At the r2SCAN+rVV10 level, the reaction B-O + HCl → B-Cl + H-O of one molecule with one B-O bond in Si30B8O72 model of borosilicate glass with four B for every 15 Si (one 1.37 Å B–O bond chosen for a low transition state, attacked B bonded to 3 O, leaving O bonded to 1 B and 1 Si at 130° to the bond, with the molecule alongside before reaction) (remark: the glass is a bond-switching model) shows a B(attacked)–O(leaving) distance of 1.38 Å, a distance of the molecule's chlorine atom from the attacked boron atom of 4.18 Å, a distance between the Cl of the molecule and the transferred H of 1.29 Å and a distance d(O–H) between the leaving and transferred atoms of 2.02 Å.
According to r2SCAN+rVV10, the reaction B-O + HBr → B-Br + H-O of one molecule with one B-O bond in Si28B6P4O75 model of BPSG with three B and two P for every 14 Si (in the pre-reaction complex at a representative 1.38 Å B–O bond, attacked B coordinated by 3 O, leaving O by 1 B and 1 P at 142° to the bond) (remark: the glass is a bond-switching model) has a B(attacked)–O(leaving) distance of 1.38 Å, a distance of the molecule's bromine atom from the attacked boron atom of 4.55 Å, a distance between the Br of the molecule and the transferred H of 1.43 Å and a distance d(O–H) between the leaving and transferred atoms of 3.38 Å.